{"formula": "K3TmSc2O6", "sg": "C2/m", "xc": "r2SCAN", "formation energy [eV/atom]": -3.04}
{"formula": "Ni7Ga3", "sg": "C2/m", "xc": "r2SCAN", "states at the Fermi level [per eV per atom]": 0.49}
{"formula": "orthorhombic ZrPtZn", "sg": "#62", "xc": "r2SCAN", "interband ε2 (0.5 eV)": 69, "interband ε2 (0.75 eV)": 65, "interband ε2 (1 eV)": 47, "interband ε2 (1.25 eV)": 35, "interband ε2 (1.5 eV)": 27, "interband ε2 (2 eV)": 18}
{"formula": "hexagonal LiAgC₂", "sg": "#187", "xc": "HSE06", "calculated least direct gap [eV]": 3.31, "calculated band gap with spin-orbit coupling [eV]": 2.24}
{"formula": "YbFeF6", "sg": "R-3", "xc": "HSE06", "calculated least direct gap [eV]": 5.90}
{"formula": "monoclinic Y₄BiAs₂Se", "sg": "#10", "xc": "r2SCAN+rVV10", "width of hyperbolic range [eV]": 0.00, "mean interband ε2 from 800 to 2500 nm": 2.4}
{"formula": "monoclinic Y₆GeSe₃S₂", "sg": "#12", "xc": "r2SCAN", "reflectance (450 nm) [%]": 23, "reflectance (550 nm) [%]": 21, "reflectance (633 nm) [%]": 20, "reflectance (650 nm) [%]": 27}
{"formula": "orthorhombic Y₃CoB₇", "sg": "#63", "xc": "r2SCAN", "resistivity times mean free path along worst axis [×10⁻¹⁶ Ω m²]": 79.8}
{"formula": "ZrAgGaAl", "sg": "Pmmm", "xc": "r2SCAN", "elastic constant (C44) [GPa]": 70.9, "elastic constant (C55) [GPa]": 69.4, "elastic constant (C66) [GPa]": 77.4}
{"formula": "K3Fe5(PO4)6", "sg": "C2/c", "xc": "r2SCAN+U", "mean Bader charge (K) [e]": 0.90, "mean Bader charge (Fe) [e]": 2.03, "mean Bader charge (P) [e]": 3.88, "mean Bader charge (O) [e]": -1.51}
{"formula": "trigonal AmAgZnP₂", "sg": "#156", "xc": "r2SCAN", "states at the Fermi level per eV per atom of its element (Am 6d)": 0.20, "states at the Fermi level per eV per atom of its element (Am 5f)": 1.31, "states at the Fermi level per eV per atom of its element (Ag 4d)": 0.11, "states at the Fermi level per eV per atom of its element (Zn 3d)": 0.008, "states at the Fermi level per eV per atom of its element (P 3p)": 0.31}
{"formula": "Y4PtTe2S", "sg": "P2/m", "xc": "r2SCAN+rVV10", "states at the Fermi level [per eV per atom]": 0.49}
{"formula": "cubic Rb₆MnCl₈", "sg": "#225", "xc": "r2SCAN+U+rVV10", "calculated least direct gap [eV]": 4.11}
{"formula": "monoclinic Ca₂MgNpO₆", "sg": "#14", "xc": "r2SCAN+U", "site moments (Np) [μB]": 1.04}
{"formula": "rhombohedral BaNpCl₆", "sg": "#148", "xc": "r2SCAN+rVV10 shifted to the HSE06 gap", "onset of direct absorption at 1 per μm [eV]": 3.71, "calculated onset above band gap [eV]": 0.11, "onset of direct absorption at 10 per μm [eV]": 4.82, "direct absorption at 589 nm [per μm]": 0.00, "efficiency of an ideal solar cell 0.5 μm thick by direct absorption [%]": 0.3}
{"formula": "monoclinic C₁₃H₁₄N₃O₄P", "sg": "#5", "xc": "r2SCAN+rVV10", "electron mass (along c) [m_e]": 3.6}
{"formula": "monoclinic C₅H₄N₂O₅Pb", "sg": "#14", "xc": "r2SCAN+rVV10", "electrons per atom (filled shells, O 2p)": 4.8, "band centre from the valence band top (filled shells, O 2p) [eV]": -3.22, "electrons per atom (filled shells, N 2p)": 3.6, "band centre from the valence band top (filled shells, N 2p) [eV]": -5.11, "electrons per atom (filled shells, H 1s)": 0.5, "band centre from the valence band top (filled shells, H 1s) [eV]": -7.33}
{"formula": "monoclinic SrNiIn", "sg": "#12", "xc": "r2SCAN", "colour CIELAB (L*)": 77, "colour CIELAB (a*)": 2, "colour CIELAB (b*)": 4, "colour CIELAB (C*)": 4}
{"formula": "monoclinic ScZrMnSi₂", "sg": "#12", "xc": "r2SCAN", "mean Bader basin volume (Sc) [Å³]": 11.0, "mean Bader basin volume (Zr) [Å³]": 16.3, "mean Bader basin volume (Mn) [Å³]": 14.5, "mean Bader basin volume (Si) [Å³]": 21.2}
{"formula": "tetragonal La₂Pd₅Cu₂Ag", "sg": "#127", "xc": "r2SCAN", "permittivity at 633 nm (ε1)": 3.2, "permittivity at 633 nm (ε2)": 27}
{"formula": "rhombohedral Y₈AsTe₃S₃", "sg": "#166", "xc": "r2SCAN+rVV10", "states at the Fermi level per eV per atom of its element (Y 4d)": 0.54, "states at the Fermi level per eV per atom of its element (As 4s)": 0.002, "states at the Fermi level per eV per atom of its element (As 4p)": 0.047, "states at the Fermi level per eV per atom of its element (Te 5s)": 0.004, "states at the Fermi level per eV per atom of its element (Te 5p)": 0.070, "states at the Fermi level per eV per atom of its element (S 3p)": 0.037}
{"formula": "hexagonal Ba₅Al₅P", "sg": "#187", "xc": "r2SCAN", "resistivity times mean free path along worst axis [×10⁻¹⁶ Ω m²]": 179}
{"formula": "monoclinic Ag₃Fe₂Br₈", "sg": "#12", "xc": "r2SCAN+U+rVV10", "formation energy [eV/atom]": -0.55}
{"formula": "monoclinic Sr₂AlUS₆", "sg": "#14", "xc": "r2SCAN", "volume [Å³/atom]": 23.2}